Computed values

Calculations on orthorhombic TiNbB2(010) surface [#38] (9.8 Å thick film) with PBEsol yield a work function of 3.92 eV. Calculations on a (010) thin film of CoFe (parent-cubic {110} orientation, thickness of about 12 Å, with replacement of the outermost iron by tungsten) with LDA yield a work function of 4.87 eV. With r²SCAN, we obtain for monoclinic TaW2Mo2(100) surface [#12] (6.5 Å thick film) a work function of 4.31 eV. With r²SCAN, we obtain for tetragonal CuO(101) surface [#131] (10.1 Å thick film) a work function of 5.49 eV. In the lab, CuO (C2/c) shows a work function of 5.34 eV (photoelectric threshold of semiconductor, surface possibly not fully clean). With r²SCAN, we obtain for trigonal MnCu2(0001) surface [#164] (12.5 Å thick film) (remark: doubtful) a work function of 5.09 eV. Calculations on tetragonal WMoC(100) surface [#119] (6.5 Å thick film) with r²SCAN yield a work function of 4.38 eV. Calculations on neutral antisite Se on the Te sublattice (next to 1 Ti and 2 Zr) in a sheet of ordered Zr0.5Ti0.5SeTe (36 atoms/cell) with r²SCAN (remark: doubtful) yield a work function of 5.07 eV. With PBE+D3(BJ), we obtain for an atomically thin sheet of trigonal VS2 [#164] (layer count 4) a work function of 5.53 eV.